{"formula": "Ru3Pt5", "sg": "C2/m, monoclinic", "case": "neutral antisite ruthenium on the platinum sublattice (RuPt) (next to 7 Pt and 5 Ru), cell size N_atoms = 24", "xc": "PBEsol", "density of states within about 0.4 eV of the Fermi level [states/eV per atom]": 1.052}
{"formula": "SnHfO3", "sg": "R-3", "case": "sheet, 2 layers", "xc": "LDA", "electron affinity [eV]": 2.7}